{"formula": "CuSn2", "sg": "Fm-3m", "case": "(111) surface, 11.1 Å film", "xc": "r²SCAN+SOC", "workfunction [eV]": 4.24}
{"formula": "rhombohedral ZrPtNiPd₃", "sg": "R3m", "xc": "DFT (LDA)", "average volume per atom [Å^3/atom]": 14.7}
{"formula": "tetragonal LaRhSiN", "sg": "P4/nmm", "case": "neutral missing La atom, vs. pure elements, 32 atoms/cell", "xc": "DFT-HSE06", "remark": "doubtful: it includes the strain energy of another functional's geometry", "defect formation energy [eV]": 4.69}
{"formula": "trigonal Pu₂TaRh₉", "sg": "P-3m1", "xc": "PBEsol+SOC", "calculated E_gap [eV]": 0.00}
{"formula": "ScInN2", "sg": "C2/c", "case": "neutral N interstitial, 32-atom cell", "xc": "WC", "calculated maximum bandgap in the neighbourhood of the Fermi energy [eV]": 0.741, "calculated gap between the highest occupied and lowest unoccupied levels [eV]": 0.000}
{"formula": "trigonal CaScPt₂Ga₂", "sg": "P-3m1", "case": "neutral Pt-on-Ga antisite defect, vs. pure elements, 36 atoms/cell", "xc": "r²SCAN+SOC", "remark": "doubtful: it includes the strain energy of another functional's geometry", "defect formation energy [eV]": 0.54}
{"formula": "rhombohedral Pd₂Ni₂Zn₃", "sg": "R-3m", "xc": "DFT-HSE06", "remark": "doubtful: it includes the strain energy of another functional's geometry", "formation energy [eV/atom]": -0.36}
{"formula": "tetragonal SrBe₂PAs", "sg": "I4mm", "xc": "SevenNet-l3i5 (machine-learned potential)", "K0 [GPa]": 59}